First-principles data

Compound	Symmetry	Theory	Field gradient Vzz (Au) [×10²¹ V/m²]	Field gradient's asymmetry (Au)	Quadrupole coupling size (Au) [MHz]	Highest NQR line (Au) [MHz]
Ni4AuZn5	P4/mmm	DFT (r2SCAN)	15.5	0.00	205	103